Simulation summary

[r2SCAN meta-GGA] zinc-blende InP (F-43m), O on P's site next to Sn on In's site, charge 0, C3v symmetry, local vibrational mode: the 2nd highest of 2, in a phonon gap: share of the mode's kinetic energy (on the defect's O) = 0.85, share of the mode's kinetic energy (on an In 2.17 Å from the defect's O, the higher in share of 2 such) = 0.03, share of the mode's kinetic energy (on an In 2.18 Å from the defect's O) = 0.03, share of the mode's kinetic energy (on an In 2.17 Å from the defect's O, the lower in share of 2 such) = 0.03, angle of the motion from a ⟨111⟩ direction (for the defect's O) = 0 degrees
[HSE06 hybrid DFT] ferroelectric orthorhombic HfO2, substitutional La on the Hf site neighboring substitutional Mg on the Hf site, most favourable atomic arrangement for each defect charge (remark: the supercell may bias an open shell's anisotropy; not checked against measurements): lowest principal value of the elastic dipole (positive if it expands the crystal) (charge 0) = 5.0 eV, middle principal value of the elastic dipole (positive if it expands the crystal) (charge 0) = 21.8 eV, highest principal value of the elastic dipole (positive if it expands the crystal) (charge 0) = 29.4 eV